β-cristobalite SiO2 in I-42d, #122, uniaxial [100] strain of +3% by PBEsol → lowest optical phonon at the zone centre (negative if imaginary) 98.89 cm⁻¹
PtCu3 in Pm-3m by PBEsol+SOC (remark: without LO-TO splitting) → highest zone-center phonon frequency 241 cm⁻¹